Simulation summary

monoclinic Ti₄CoNi₃Si₄ [Pm], -2% biaxial strain in the (001) plane / MACE-MPA-0 (machine-learned potential) / energy difference ΔE with respect to the unstrained lattice: 8.980 meV/atom / average in-plane stress (σxx + σyy)/2 (tensile > 0): -5.596 GPa
monoclinic Li₂Ba₂Cd₃Sn₃ [Cm], -2.25% biaxial strain in the (100) plane, other dimensions held / PBEsol (remark: doubtful: the k-mesh, or the interpolation on it, may be too coarse) / energy difference ΔE with respect to the unstrained lattice: 7.110 meV/atom / average in-plane stress (σxx + σyy)/2 (tensile > 0): -1.837 GPa
γ-yttrium disilicate [P2₁/c], -2.25% biaxial strain in the (001) plane, other dimensions held / PET-OMat-S (machine-learned potential) / energy difference ΔE with respect to the unstrained lattice: 13.69 meV/atom / average in-plane stress (σxx + σyy)/2 (tensile > 0): -7.760 GPa
rhombohedral MgSiN₂ (magnesium silicon nitride) [R3m], +3% biaxial strain in the (0001) plane / rSCAN / energy difference ΔE with respect to the unstrained lattice: 23.59 meV/atom / average in-plane stress (σxx + σyy)/2 (tensile > 0): 11.19 GPa
M'-yttrium tantalate, +3% biaxial strain in the (100) plane, other dimensions held / PET-MAD-S 1.6 (machine-learned potential) / energy difference ΔE with respect to the unstrained lattice: 21.75 meV/atom / average in-plane stress (σxx + σyy)/2 (tensile > 0): 8.736 GPa
tetragonal Ir₂Pd [I4/mmm], -4.5% uniaxial strain along [001] / PET-MAD-S 1.6 (machine-learned potential) / energy difference ΔE with respect to the unstrained lattice: 25.51 meV/atom / axial stress under uniaxial loading (tensile positive): -12.14 GPa
AlBN2 [P-4m2], -2.4% biaxial strain in the (001) plane / PET-OMat-S+D3(BJ) (machine-learned potential) / energy difference ΔE with respect to the unstrained lattice: 15.34 meV/atom / average in-plane stress (σxx + σyy)/2 (tensile > 0): -13.29 GPa
tetragonal MgLa₂O₄ [I4/mmm], +1.6% biaxial strain in the (001) plane / PBE / energy difference ΔE with respect to the unstrained lattice: 5.033 meV/atom / average in-plane stress (σxx + σyy)/2 (tensile > 0): 3.575 GPa
wurtzite lithium fluoride [P6₃mc], +1% biaxial strain in the (0001) plane / PET-OMAD-S (machine-learned potential) / energy difference ΔE with respect to the unstrained lattice: 0.452 meV/atom / average in-plane stress (σxx + σyy)/2 (tensile > 0): 0.685 GPa
trigonal InGa₂ScN₄ [P3m1], +1% uniaxial strain along [0001], other dimensions held / PBEsol / energy difference ΔE with respect to the unstrained lattice: 1.103 meV/atom / axial stress under uniaxial loading (tensile positive): 2.738 GPa
SnSiGe2 [P-4m2], +3.6% uniaxial strain along [001], other dimensions held / PET-MAD-S 1.6 (machine-learned potential) / energy difference ΔE with respect to the unstrained lattice: 9.478 meV/atom / axial stress under uniaxial loading (tensile positive): 3.345 GPa
orthorhombic Ga₂AsSb [Pmc2₁], +2% uniaxial strain along [100] / SevenNet-0+D3(BJ) (machine-learned potential) / energy difference ΔE with respect to the unstrained lattice: 1.609 meV/atom / axial stress under uniaxial loading (tensile positive): 0.993 GPa
V2H [C222], -2.4% biaxial strain in the (100) plane / PET-MAD-S 1.6 (machine-learned potential) / energy difference ΔE with respect to the unstrained lattice: 9.840 meV/atom / average in-plane stress (σxx + σyy)/2 (tensile > 0): -7.707 GPa
wurtzite magnesium telluride, +1.5% biaxial strain in the (10-10) plane / PBEsol / energy difference ΔE with respect to the unstrained lattice: 2.305 meV/atom / average in-plane stress (σxx + σyy)/2 (tensile > 0): 0.751 GPa
Ga2Al2SiO8 [C2/m], +1.6% biaxial strain in the (001) plane / PBE / energy difference ΔE with respect to the unstrained lattice: 5.314 meV/atom / average in-plane stress (σxx + σyy)/2 (tensile > 0): 5.414 GPa
rhombohedral BiRuO₃ [R3c], +1.5% uniaxial strain along [0001], other dimensions held / SevenNet-l3i5 (machine-learned potential) / energy difference ΔE with respect to the unstrained lattice: 1.133 meV/atom / axial stress under uniaxial loading (tensile positive): 1.887 GPa